Calculated properties

compound & symmetry & method & result \\
\hline
CeOI$_{2}$ & No. 160 & r2SCAN+rVV10 shifted to the HSE06 gap & refractive index at 589 nm (across c) 2.47; refractive index at 589 nm (along c) 3.10 \\
TiRhIr2 & P4/mmm & DFT (r2SCAN) & elastic constant (C11) 457 GPa; elastic constant (C12) 208 GPa; elastic constant (C13) 228 GPa; elastic constant (C33) 432 GPa; elastic constant (C44) 225 GPa; elastic constant (C66) 224 GPa \\
trifluorophenylboronic acid (C$_{6}$H$_{4}$BF$_{3}$O$_{2}$) & No. 2 & r2SCAN+rVV10 & bulk over shear modulus 1.87; longitudinal sound speed 3.66 km/s; transverse sound speed 2.05 km/s; mean sound speed 2.28 km/s; Debye temperature 315 K; minimum lattice thermal conductivity 0.93 W/(m K) \\
Ga$_{10}$AuLa$_{2}$ & No. 139 & DFT (r2SCAN) & interband ε2 (3 eV) 19; interband ε2 (5 eV) 6.0 \\
Ga$_{2}$Ir$_{2}$MgSc & No. 164 & DFT (r2SCAN) & nearest neighbours (Ir–Ga) 2.53 Å; nearest neighbours (Mg–Ir) 2.76 Å; nearest neighbours (Sc–Ga) 2.86 Å \\
Ni$_{2}$NbS$_{3}$ & No. 11 & r2SCAN+rVV10 & bulk modulus 49 GPa \\
PtMgSr & No. 189 & DFT (r2SCAN) & unscreened plasma energy of free electrons 3.72 eV; lowest plasmon 7.84 eV; plasmonic quality −ε1/ε2 at 633 nm 0.66; sunlight absorbed by an opaque piece 40 %; daylight through a 10 nm film 38 %; width of hyperbolic range 0.00 eV \\
TiZrC & No. 12 & DFT (r2SCAN) & wavelength (dip in reflectance) 420 nm; reflectance (dip in reflectance) 37 % \\
Al$_{3}$AuMg$_{3}$Ge$_{2}$ & No. 189 & DFT (r2SCAN) & electrons per atom (filled shells, Ge 4p) 3.8; band centre from the Fermi level (filled shells, Ge 4p) -3.43 eV \\
NiY$_{2}$Ca & No. 123 & DFT (r2SCAN) & bulk modulus 43 GPa \\
Ru$_{4}$Ta$_{3}$Mg & No. 139 & DFT (r2SCAN) & permittivity at 633 nm (ε1) 16; permittivity at 633 nm (ε2) 26 \\
ScZrPdCu & F-43m & DFT (r2SCAN) & plasma frequency 3.98 eV; rms Fermi velocity 3.58 ×10⁵ m/s; resistivity times mean free path 11.8 ×10⁻¹⁶ Ω m² \\
Ce2RhIr3Si4 & P-4m2 & DFT (r2SCAN) & net magnetic moment 0.0 μB/atom \\
AgGe$_{2}$BO$_{6}$ & No. 15 & DFT (r2SCAN) & nearest neighbours (B–O) 1.46 Å; nearest neighbours (Ge–O) 1.74 Å; nearest neighbours (Ag–O) 2.26 Å \\
Mg5Al2Sb6 & Pbam & r2SCAN+rVV10 & states at the Fermi level per eV per atom of its element (Al 3p) 0.019; states at the Fermi level per eV per atom of its element (Sb 5s) 0.003; states at the Fermi level per eV per atom of its element (Sb 5p) 0.10 \\
Hf$_{4}$GeAs$_{3}$ & No. 164 & DFT (r2SCAN) & interband ε2 (3 eV) 9.8; interband ε2 (5 eV) 11 \\